[r²SCAN] Ti0.8Si0.2O2/single-layer MoS2 gate stack (remark: a learned potential made the glass; this method failed its lab check): mass density of the insulator = 2.712 g cm⁻³, insulator ε_∞ = 3.551
[r²SCAN] Al0.9Ba0.1O1.05N0.26/4H-SiC gate stack (remark: a learned potential made the glass): mass density of the insulator = 3.263 g cm⁻³, insulator ε_∞ = 3.023
[r²SCAN] Al0.8Sn0.2O1.6/GaN gate stack (remark: a learned potential made the glass): mass density of the insulator = 3.894 g cm⁻³, insulator ε_∞ = 3.016
[r²SCAN] Ti0.7Ga0.3O1.85/single-layer MoTe2 gate stack (remark: a learned potential made the glass; this method failed its lab check): mass density of the insulator = 3.751 g cm⁻³, insulator ε_∞ = 4.312
[r²SCAN] AlO1.29N0.14/SiGe gate stack (remark: a learned potential made the glass; this method failed its lab check): mass density of the insulator = 3.122 g cm⁻³, insulator ε_∞ = 2.936
[r²SCAN] SrO/GaP gate stack (remark: a learned potential made the glass; this method failed its lab check): mass density of the insulator = 4.264 g cm⁻³, insulator ε_∞ = 3.365
[r²SCAN] Ti0.9Al0.1O1.95/4H-SiC gate stack (remark: a learned potential made the glass): mass density of the insulator = 3.153 g cm⁻³, insulator ε_∞ = 4.280
[r²SCAN] AlO1.29N0.14/InGaAs2 gate stack (remark: a learned potential made the glass; this method failed its lab check): mass density of the insulator = 3.122 g cm⁻³, insulator ε_∞ = 2.936
[r²SCAN] Ba0.9Hf0.1O1.1/Ge gate stack (remark: a learned potential made the glass; this method failed its lab check): mass density of the insulator = 5.414 g cm⁻³, insulator ε_∞ = 3.586
[r²SCAN] Al0.7Sm0.3O1.5/GaN gate stack (remark: a learned potential made the glass): mass density of the insulator = 4.582 g cm⁻³, insulator ε_∞ = 3.102
[r²SCAN] Sc0.8Ba0.2O1.4/InSb gate stack (remark: a learned potential made the glass; this method failed its lab check): mass density of the insulator = 3.950 g cm⁻³, insulator ε_∞ = 3.772
[r²SCAN] Sr0.7Al0.3O1.15/GaN gate stack (remark: a learned potential made the glass): mass density of the insulator = 4.021 g cm⁻³, insulator ε_∞ = 3.022
[r²SCAN] Ge2Nb2O9/single-layer WSe2 gate stack (remark: a learned potential made the glass; this method failed its lab check): mass density of the insulator = 3.690 g cm⁻³, insulator ε_∞ = 3.280
[r²SCAN] Ti0.7Si0.3O1.45N0.36/Si gate stack (remark: a learned potential made the glass; this method failed its lab check): mass density of the insulator = 2.991 g cm⁻³, insulator ε_∞ = 4.228
[r²SCAN] Sc0.9Ti0.1O1.55/4H-SiC gate stack (remark: a learned potential made the glass): mass density of the insulator = 3.696 g cm⁻³, insulator ε_∞ = 4.260
[r²SCAN] amorphous Al0.7La0.3O1.5 on GaN (remark: a learned potential made the glass): mass density of the insulator = 4.082 g cm⁻³, insulator ε_∞ = 3.084
[r²SCAN] Al2Ba2O5/Ge gate stack (remark: a learned potential made the glass; this method failed its lab check): mass density of the insulator = 4.263 g cm⁻³, insulator ε_∞ = 2.956
[r²SCAN] Al0.8P0.2O1.7/Ge7Sn gate stack (remark: a learned potential made the glass; this method failed its lab check): mass density of the insulator = 2.530 g cm⁻³, insulator ε_∞ = 2.348
[r²SCAN] Nb0.9Si0.1O2.45/single-layer MoS2 gate stack (remark: a learned potential made the glass; this method failed its lab check): mass density of the insulator = 3.742 g cm⁻³, insulator ε_∞ = 3.997
[r²SCAN] AlN/single-layer WSe2 gate stack (remark: a learned potential made the glass; this method failed its lab check): mass density of the insulator = 2.978 g cm⁻³, insulator ε_∞ = 4.407
[r²SCAN] amorphous Ti0.9Sm0.1O1.95 on Si (remark: a learned potential made the glass; this method failed its lab check): mass density of the insulator = 3.687 g cm⁻³, insulator ε_∞ = 4.392
[r²SCAN] amorphous Ti0.9Hf0.1O2 on GaN (remark: a learned potential made the glass): mass density of the insulator = 3.774 g cm⁻³, insulator ε_∞ = 4.511
[r²SCAN] Al0.9B0.1O1.5/4H-SiC gate stack (remark: a learned potential made the glass): mass density of the insulator = 2.873 g cm⁻³, insulator ε_∞ = 2.635
[r²SCAN] amorphous Al0.8Si0.2O0.97N0.42 on Si (remark: a learned potential made the glass; this method failed its lab check): mass density of the insulator = 2.935 g cm⁻³, insulator ε_∞ = 3.067
[r²SCAN] ScO1.09N0.27/3C-SiC gate stack (remark: a learned potential made the glass; this method failed its lab check): mass density of the insulator = 3.675 g cm⁻³, insulator ε_∞ = 4.837
[r²SCAN] Ti0.7Si0.3O2/InAlAs2 gate stack (remark: a learned potential made the glass; this method failed its lab check): mass density of the insulator = 2.544 g cm⁻³, insulator ε_∞ = 3.260
[r²SCAN] AlO1.29N0.14/Si gate stack (remark: a learned potential made the glass; this method failed its lab check): mass density of the insulator = 3.122 g cm⁻³, insulator ε_∞ = 2.936
[r²SCAN] Sc0.8Pr0.2O1.5/GaN gate stack (remark: a learned potential made the glass): mass density of the insulator = 4.355 g cm⁻³, insulator ε_∞ = 4.126
[r²SCAN] amorphous Ba0.8Y0.2O1.1 on GaN (remark: a learned potential made the glass): mass density of the insulator = 5.090 g cm⁻³, insulator ε_∞ = 3.600
[r²SCAN] amorphous Al0.8Hf0.2O1.6 on 4H-SiC (remark: a learned potential made the glass): mass density of the insulator = 4.668 g cm⁻³, insulator ε_∞ = 3.088
[r²SCAN] CaO/single-layer MoTe2 gate stack (remark: a learned potential made the glass; this method failed its lab check): mass density of the insulator = 2.974 g cm⁻³, insulator ε_∞ = 3.377
[r²SCAN] AlNbO4/GaN gate stack (remark: a learned potential made the glass): mass density of the insulator = 3.511 g cm⁻³, insulator ε_∞ = 3.348